Simulation summary

[r²SCAN] low-density non-crystalline InGaZnO4 (mass density 5.53 g/cm³), O atom (neighbours Ga at 1.84 Å (which has 3 O), Zn at 1.94 Å (4 O), Zn at 1.95 Å (4 O), Zn at 2.36 Å (5 O); 3.33 Å from the defect) at an O vacancy (charge 0; the missing O was bonded to 2 Ga and 3 Zn; nearest metals Zn at 1.7 Å, Ga at 1.7 Å, Ga at 2.3 Å, Zn at 2.4 Å and Zn at 2.5 Å) (remark: such values missed their lab check; a learned potential made the glass): ¹⁷O C_Q = 3.25 MHz, electric field gradient asymmetry parameter = 0.70